Q: What does r²SCAN+rVV10 give for the reaction N-GaEt2* + NH3 + NH3 → N-GaEt(NH2)* + C2H6 + NH3 (co-reactant's ligand exchange; following N-H* + GaEt3 → N-GaEt2* + C2H6; the grafted Ga is bonded to one N and one NH2 of the surface) on β-Si3N4(0001) with 6.0 NH2 and 6.0 NH per nm² (1.50 nm² cell) (remark: other bonds change too)?
A: The zero-point energy correction to the reaction energy (separated reactants to separated products) is 0.06 eV.

Q: What does r²SCAN+rVV10 give for the reaction SiCl3* + H* → SiCl2* + HCl(g) (elimination from an adsorbed fragment; the group's Cl leaves with the other site's H, and its Si atom bonds to that site) at two neighbouring rebonded atoms at a step's foot (Si-SiCl3 and Si-H) on Si(001)-(2×1) with SB steps having rebonded edges and H passivation away from the reaction site (4.73 nm² surface cell)?
A: The zero-point energy correction to the reaction energy to the separated products is -0.07 eV.

Q: What does r²SCAN+rVV10 give for the etch step F2(g) → F (on 1 O) + F (on 1 Sn) (F2 breaking its F-F bond) on bare SnO$_2$ rutile (110) (1.29 nm² surface cell) (remark: sensitive to the slab's thickness)?
A: The zero-point energy difference, product minus isolated reactants is 0.05 eV.

Q: What does r²SCAN+rVV10 give for the etch step (*O)2SiF2 + HF(g) → (*O)SiF3 + *OH (HF breaking the Si-O back bond, with a neighbouring group of the surface as the proton's relay) on amorphous SiO$_2$ with a surface OH concentration of 4.1 × 10¹⁴ cm⁻² (one Si at the site coordinated before the step to F at 1.58 and 1.58 Å and O at 1.59 and 1.61 Å, 1.45 nm² simulation cell) (remark: one patch of a glass that a learned potential made; one site of one small amorphous model; the surface is metastable, as it has a lower form)?
A: The difference in zero-point vibrational energy between the product and the separated reactants is 0.10 eV.

Q: What does r²SCAN+rVV10 give for the reaction Al-O + HF → Al-F + H-O of one molecule with one Al-O bond in amorphous MgAl$_2$O$_4$ network (at a representative 1.73 Å Al–O bond, attacked Al coordinated by 4 O, leaving O by 2 Al and 2 Mg at 118°, 127° and 130° to the bond) (remark: a learned potential made the glass; other bonds change too; the molecule falls apart with no barrier; the attacked bond doesn't fully break)?
A: The ZPE correction to the reaction energy (from the gas-phase molecule and pristine glass) is 0.13 eV.

Q: What does r²SCAN+rVV10 give for the etch step *InF2 + HF(g) → *InF2-F + H (on 1 As), where F is shared with Ga (HF splitting its H-F bond; once the site has reacted with 2 HF) on clean In$_{0.5}$Ga$_{0.5}$As(110) slab (1.46 nm² surface cell) (remark: the alloy is an ordered stand-in)?
A: The difference in zero-point vibrational energy between the product and the separated reactants is 0.00 eV.

Task: estimate the r²SCAN+rVV10 result for the etch step (*Ge)GeCl3 + Cl2(g) → *GeCl + GeCl4(g) (Cl2 breaking the last Ge-Ge back bond; once the site has reacted with 2 HCl) on Ge(111), with one H on each top Ge atom (1.25 nm² cell) (remark: may include the relief of strain in an etched pit).
Answer: zero-point energy correction to the reaction energy from separated reactants to separated products 0.02 eV

Task: estimate the r²SCAN+rVV10 result for the etch step *RuCl3 + *Cl → RuCl4(g) (the Ru is an adatom, and takes Cl from the terrace) on Ru(10-10) with 1.1×10¹⁴ Cl/cm² on its terrace (0.92 nm² surface cell) (remark: a structure isn't fully relaxed; r2SCAN+rVV10's magnetism here may be an artefact; the open-shell product is less sure).
Answer: zero-point correction to the reaction energy to the separated products -0.02 eV